| Crystal | Symmetry | Case | Theory | Remark | Result |
|---|---|---|---|---|---|
| shorted FeCAP made of (001)-oriented Pca21 Hf₀.₅Zr₀.₅O₂ and W(110) electrodes | - | film of 8 cation layers, cation-ordered alloy, lattice-matched bcc W, sharp interfaces and one domain, cubic fluorite as the P = 0 reference, first metal plane of the top electrode made of Pt | RPBE on r2SCAN+rVV10 geometries | not checked against measurements; an electrode reconstructed; such voltages were far off in lab checks, mostly with the wrong sign | built-in potential at zero displacement field (top minus bottom electron barrier) 0.66 V |
| amorphous-phase GeS₂ | - | reaction Ge-S + H2S → Ge-SH + H-S of one molecule with one Ge-S bond, before reaction, molecule next to a 2.26 Å scissile bond chosen as representative, where the attacked germanium has 4 S ligands and the leaving sulfur binds 2 Ge at 82° to the bond | r2SCAN+rVV10 | a learned potential made the glass | partial charge of the attacked germanium from Bader analysis 1.38 e; leaving S Bader charge -0.72 e; Bader charge q of the S from the incoming molecule 0.00 e; QTAIM charge of the transferred H atom 0.01 e |
| amorphous In-Ga-Zn oxide (In:Ga:Zn = 2:1:3) | - | O atom (of a hydroxyl; neighbours Zn at 1.94 Å (which has 4 O), Zn at 2.08 Å (4 O), Zn at 2.26 Å (5 O); H at 0.996 Å; 1.0 Å from the defect) at interstitial H (charge -1; as a hydroxyl; nearest metals Zn at 2.3 Å, Zn at 2.3 Å, Zn at 2.5 Å, Zn at 2.6 Å and Zn at 2.8 Å) | r2SCAN | such values missed their lab check; a learned potential made the glass; metals trap two of the electrons, and in HSE06 such forms are almost never as stable as charge +1; includes a lasting rearrangement of the glass; the sign means little, as η is near 1 | ¹⁷O quadrupolar coupling constant C_Q 3.99 MHz; η (EFG) 0.96 |
| clean (0001) face of α-phase Al₂O₃ | - | band of the antisymmetric N-C stretch of CH3 bonded to N (the lower in wavenumber of 2 such; one mode per cell) at the reacting site after the step SiMe2(NMe2)2 → SiMe2(NMe2)* + NMe2*, 1.4 nm² surface cell | PBEsol | other bonds also changed, which the equation doesn't show; the product may have lower forms | mean length of the bonds involved in the stretch 1.485 angstrom |
| reaction Al(C2H5)3* → Al(C2H5)2* + C2H5* on Al-terminated RuAl(100) precovered with 2.5 Me-amd per nm² | - | 1.61 nm² cell, Me-amd: N,N'-dimethylacetamidinate | rev-vdW-DF2 | this method missed its lab check on clean surfaces' barriers; the layer rearranges into a higher form than its reference, and a lower one may exist; the clean surface's cell may differ in width | ΔETS relative to the clean surface (gas-phase reference for both) 0.79 eV |
| amorphous In-Zn oxide (In:Zn = 1:3) | - | O atom (bonded to 1 In and 3 Zn; 3.07 Å from the defect) at an O vacancy holding one H (charge -1; as H on metal; the missing O was bonded to 1 In and 3 Zn; nearest metals Zn at 1.9 Å, Zn at 2.1 Å, Zn at 2.1 Å, In at 2.2 Å and Zn at 3.1 Å) | r2SCAN | not checked against measurements; a learned potential made the glass; it may ionize in a larger cell; metals trap two of the electrons, and in HSE06 such forms are almost never as stable as charge +1; without the cell's charged background, about 0.2 eV higher per unit of positive charge; with the core hole its sign may differ | O 1s binding energy shift in the initial-state approximation, relative to the O mean in the pristine film 0.15 eV; initial-state O 1s core-level binding energy shift relative to the same atom in the defect-free structure -0.03 eV |
| PtAl | P213 | free-standing 3.1 nm thick (110) film, 54 atomic layers, both faces Al-terminated and cut 0.65 Å above the next Al/Pt layer, 300 K, current along [001], by projection on atomic spheres | r2SCAN | - | fraction of the ballistic conductance carried by layer 31 from the top (Al) 0.2 %; ballistic conductance projected onto layer 32 from the top (Al + Pt), normalized to the total 1.8 %; fraction of the ballistic conductance carried by layer 33 from the top (Pt) 1.6 %; fraction of the ballistic conductance carried by layer 34 from the top (Pt) 1.6 %; ballistic conductance projected onto layer 35 from the top (Al + Pt), normalized to the total 1.9 %; fraction of the ballistic conductance carried by layer 36 from the top (Al) 0.2 % |
| O-vacancy defect in an a-Ga-Zn-O film composition of Ga:Zn = 1:5 (atomic) | - | structure 7, 150 atoms per cell | r2SCAN | a learned potential made the glass; not checked against measurements; the RPA puts such levels lower in energy | +2/0 transition level depth below the conduction band edge, from the global-minimum site of each charge state -0.36 eV |
| V_O near the HfO₂/GaAs(110) interface | - | 5.4 Å into amorphous HfO₂ from interface 1, the upper GaAs(110) face against HfO₂, site bonded to 3 Hf | HISS | one site in one model; not converged with the cell's size; a lower structure may be missing; the same calculation in HSE06 missed its lab check | disproportionation energy U_eff for 2 D^q → D^(q+1) + D^(q−1), q = +1 -0.14 eV |
| clean GaP(001)-2×4 with mixed dimers | - | reaction PH2C(CH3)3(g) → PHC(CH3)3* + H* (dissociative adsorption; PHC(CH3)3 goes to the Ga atom and H to the P atom) at the two atoms of one dimer (bare Ga and bare P), cell area 2.36 nm² | RPBE//r2SCAN+rVV10 | not checked against measurements | pre-reaction adsorption energy (negative = energetically favorable) -0.37 eV; E_rxn of the product vs. separated reactants -0.31 eV |
| oxygen vacancy in amorphous indium–gallium–zinc oxide (In:Ga:Zn atomic ratio 1:3:6) | - | site mean | r2SCAN + transition-state theory | a learned potential made the glass; not checked against measurements | log10 rate constant (s⁻¹) at 100 °C for the lowest-barrier vacancy migration step, q = +2 3.5; log10 rate constant (s⁻¹) at 250 °C for the lowest-barrier vacancy migration step, q = +2 6.2 |
| zinc-blende GaAs | F-43m | C on As's site next to a vacancy of As, charge -1, spin 1/2, about C1 symmetry, nucleus: As with 4 Ga at 2.44 to 2.49 Å, 2.49 Å from the atom with the most spin | HSE06 | this charge is never the stable one; the isotropic part lacks core polarization; in a test radical the isotropic part was over 25% off the all-electron value | isotropic part of the ⁷⁵As hyperfine interaction 121 MHz; ⁷⁵As anisotropic HFCC (A∥ − A_iso)/2 16.0 MHz |